compound	case	method	remark	shift of the vacuum level by the adsorbate (relative to the adsorbate-free surface) [eV]
a-HfO₂ functionalized with OH at 6.7 groups/nm²	intact adsorbed SO2, coverage 0.84 × 10¹⁴ cm⁻²	r2SCAN on r2SCAN+rVV10 geometries	one small patch, and a learned potential made the glass	0.83